Calculated properties

Formula & Space group & System & Functional & Remark & Result & experiment \\
\hline
trigonal ScAlN$_2$ & P3m1, trigonal & - & DFT-PBE & - & cell volume per atom 13 Å^3/atom & - \\
orthorhombic TiNbSi$_4$ & Amm2, orthorhombic & uniaxially strained by +3% along [001], zero transverse strain & PET-OMat-S (machine-learned potential) & - & ΔE vs. the undeformed cell 7.849 meV per atom; uniaxial stress σ (positive in tension) 5.485 GPa & - \\
rhombohedral MgCdSe$_2$ & R3m, rhombohedral & - & PET-OMAD-S (machine-learned potential) & without LO-TO splitting & highest optical phonon frequency at Γ 273 cm⁻¹ & - \\
orthorhombic Pd$_2$GeSi & Pmn2$_1$, orthorhombic & -1% isotropic strain within the (010) plane & PET-OMAD-S (machine-learned potential) & - & cell volume per atom 15 Å^3/atom & - \\
hexagonal MgSnS$_2$ & P$\bar{6}$m2, hexagonal & - & rev-vdW-DF2 & - & cell volume per atom 29 Å^3/atom & - \\
GaAlO3 & P21 & +1.5% uniaxial strain along [100], other dimensions held & PET-MAD-S 1.6 (machine-learned potential) & - & ΔE vs. the undeformed cell 1.144 meV per atom; uniaxial stress σ (positive in tension) 1.795 GPa & - \\
B1 PbSe & - & - & DFT-r2SCAN & - & a 6.179 Å; crystal density 8.059 g/cm3; average nearest-neighbour interatomic distance 3.089 Å & a = 6.12 Å (cF8), density = 8.1 g/cm³ (clausthalite, 288 K) \\
orthorhombic InB$_2$AlP$_4$ & Amm2, orthorhombic & ε_[001] = +1%, uniaxial & PET-MAD-S 1.6+D3(BJ) (machine-learned potential) & - & ΔE vs. the undeformed cell 0.984 meV per atom; uniaxial stress σ (positive in tension) 1.893 GPa & - \\